First-principles data

Formula & Space group & Case & Functional & Remark & Result \\
\hline
MgAl$_2$O$_4$ glass & - & one Kr atom, lowest-energy site in one cell, centered 2.12 Å from the nearest atom of the pristine glass, shortest contact Kr–O 2.61 Å & r2SCAN+rVV10 & not checked against measurements; a learned potential made the glass; bonds of the glass change & incorporation energy relative to the isolated gas species (negative if bound) 2.09 eV; ZPE term in the dissolution energy 0.02 eV \\
orthorhombic zirconium disilicide & Cmcm & point defect $\mathrm{Sb_{i}}$ & RPBE on r2SCAN geometries & not checked against measurements; it pushes an atom of Si off its site & heat of solution of Sb from bulk antimony 4.08 eV \\